HISS run on Co4Ga4TaTi3 in Pmm2, #25 finished: magnetic moment = 0.7 μB per atom
DFT-HSE06 run on Be3Hg3SeTe5 in P3m1, #156, +2% uniaxial strain along [0001] finished: theoretical smallest direct gap = 0.219 eV